DFT results

r²SCAN gives trigonal ZnCdMg2S4 (P3m1) (P3m1 order with 30% unlike pairs) a V/N of 22.5 Å³ per atom.